| Formula | Method | Density of states within about 0.2 eV of the Fermi energy [states/eV per atom] | Average Fermi velocity [10⁵ m/s] | Spin polarization near the Fermi level [%] | Largest local magnetic moment (spin contribution) [Bohr magnetons] | expt. |
|---|---|---|---|---|---|---|
| Cu3Au-type MnPt3 | HLE17 | 0.857 | 4.110 | -11.64 | 4.313 | ordered moment = 3.64 μB (Cu3Au type, for Mn) |